| formula | space group | theory | result |
|---|---|---|---|
| ScWAs3 | Cm, no. 8 | r2SCAN+rVV10 | crystallographic density D_x 8.20 g cm⁻³; energy above the convex hull of competing phases 83 meV per atom; cohesive energy per atom 4.98 eV per atom; DOS(E_F) 0.34 per eV per atom |
| Y3ScO6 | Ia-3, no. 206 | r²SCAN | volume per atom 14.1 Å³/atom |
| BaNi3Se4 | P2_1/m, no. 11 | r²SCAN | formation enthalpy -0.78 eV per atom |
| CdCo3S4 | P3m1, no. 156 | r2SCAN+rVV10 | formation enthalpy -0.50 eV per atom |